* Sb(0001) on BAs(110) (zinc blende structure): r2SCAN+rVV10 with HSE06 band edges n-SBH 1.33 eV
* PdZn in contact with SiGe(001): r2SCAN with HSE06 band edges (remark: this method failed its lab check) n-SBH 0.75 eV, p-SBH 0.28 eV
* film of monoclinic Nb2Se(001) on hexagonal MoTe2(0001): r2SCAN+rVV10 with HSE06 band edges (remark: this method failed a lab check: a barrier's change between two metals on one substrate) n-SBH 0.20 eV, p-SBH 1.01 eV
* Cu in contact with Ga2AsSb(110): r2SCAN with HSE06 band edges (remark: this method failed a lab check: a barrier's change between two contacts on one III–V crystal; this method failed a lab check: a barrier's change between two nitrides or other such compounds on Si or Ge) n-SBH 0.13 eV, p-SBH 0.28 eV
* LaZn5 on AlGaN2(10-10): r2SCAN with HSE06 band edges (remark: this method failed its lab check) n-SBH 1.80 eV, p-SBH 2.39 eV
* film of hexagonal V2AlC(0001) on rhombohedral BaTiF6(11-20): r2SCAN+rVV10 with HSE06 band edges (remark: this method failed a lab check: a barrier's change between two metals on one substrate) n-SBH 0.53 eV, p-SBH 6.10 eV
* film of orthorhombic Ti6Ge5(010) on C-type Gd2O3(110): r2SCAN+rVV10 with HSE06 band edges (remark: this method failed a lab check: a barrier's change between two metals on one substrate; 4f levels left out) n-SBH 1.39 eV, p-SBH 4.01 eV
* VP in contact with GaN(10-10): r2SCAN with HSE06 band edges (remark: this method failed its lab check) n-SBH 0.82 eV, p-SBH 2.33 eV
* PtCoO2 in contact with Ga2AsSb(001): r2SCAN with HSE06 band edges (remark: this method failed its lab check) n-SBH 0.15 eV, p-SBH 0.26 eV
* the interface of IrSi(001) on Si(111): DFT (r2SCAN) (remark: an idealized interface; this method failed its lab check) Φ_Bn 0.61 eV, p-type SBH 0.17 eV
* Be in contact with InAlP2(001): r2SCAN with HSE06 band edges (remark: this method failed a lab check: a barrier's change between two contacts on one III–V crystal; this method failed a lab check: a barrier's change between two nitrides or other such compounds on Si or Ge) n-SBH 0.85 eV, p-SBH 1.38 eV
* film of face-centered cubic Ag(110) on orthorhombic MoO3(100): r2SCAN+rVV10 with HSE06 band edges (remark: this method failed a lab check: a barrier's change between two metals on one substrate) n-SBH 0.27 eV, p-SBH 2.93 eV
* film of trigonal NiTe2(0001) on trigonal MgBr2(0001): r2SCAN+rVV10 with HSE06 band edges (remark: this method failed a lab check: a barrier's change between two metals on one substrate) n-SBH 2.08 eV, p-SBH 3.38 eV
* FeSn in contact with ZnO(10-10): r2SCAN with HSE06 band edges (remark: this method failed its lab check) n-SBH 0.01 eV, p-SBH 2.49 eV
* Zr5Si3 in contact with Si(001), with Ga segregated at the interface: r2SCAN with HSE06 band edges (remark: this method failed its lab check) n-SBH 0.33 eV, p-SBH 0.79 eV
* Zr2Pd on Ga2AsSb(110): r2SCAN with HSE06 band edges (remark: this method failed its lab check) n-SBH 0.10 eV, p-SBH 0.31 eV
* film of rutile IrO2(100) on orthorhombic AlTaO4(010): r2SCAN+rVV10 with HSE06 band edges (remark: this method failed a lab check: a barrier's change between two metals on one substrate) n-SBH 2.61 eV, p-SBH 2.38 eV
* film of hexagonal AuSn(10-10) on tetragonal ZnSiAs2(100): r2SCAN+rVV10 with HSE06 band edges (remark: this method failed a lab check: a barrier's change between two metals on one substrate) n-SBH 1.32 eV, p-SBH 0.37 eV
* Nb3Te in contact with H-terminated diamond(001): r2SCAN with HSE06 band edges (remark: this method failed its lab check) n-SBH 4.89 eV, p-SBH 0.40 eV
* Rh(111) on top of corundum-structured In2O3(0001): r2SCAN+rVV10 with HSE06 band edges n-SBH 0.23 eV
* P-3m1 HfTe2(0001) on Fm-3m GeTe(110): r2SCAN+rVV10 with HSE06 band edges (remark: this method failed a lab check: a barrier's change between two metals on one substrate) n-SBH 0.32 eV, p-SBH -0.04 eV
* h-BN monolayer on a PdBi2 electrode: r2SCAN+rVV10 with HSE06 band edges n-SBH 2.463 eV, p-SBH 3.158 eV
* GaN with an amorphous Hf0.6Ga0.4O1.54N0.17 overlayer: r2SCAN with hybrid band edges (remark: a learned potential made the glass; this method failed a lab check: barrier for electrons) conduction band offset (CBO, the insulator relative to the semiconductor) 1.394 eV
* Sn in contact with GaAs(110): r2SCAN with HSE06 band edges (remark: this method failed a lab check: a barrier's change between two contacts on one III–V crystal; this method failed a lab check: a barrier's change between two nitrides or other such compounds on Si or Ge) n-SBH 0.68 eV, p-SBH 0.54 eV; vs experiment: Sn on GaAs: Schottky barrier for electrons = 0.82 eV (single crystal, (110) face, n-type, clean surface, C/V)